First-principles data

Crystal	Symmetry	Method	Calculated band gap [eV]
GaPSe2S2	P222	HSE06	2.57
K2AcUSe4	P2/m	HSE06	1.14